| crystal | space group | system | functional | a-axis length [Å] | cell parameter along the b axis [Å] | unit cell dimension c [Å] | mass density [g/cm³] | mean distance to the closest neighbouring atom [Å] | minimum distance from Sn to its nearest neighbors [Å] |
|---|---|---|---|---|---|---|---|---|---|
| SnGeO4 | Cmmm | +1% uniaxial strain along [001] | GGA-PBE | 6.497 | 6.626 | 3.114 | 6.325 | 1.952 | 2.058 |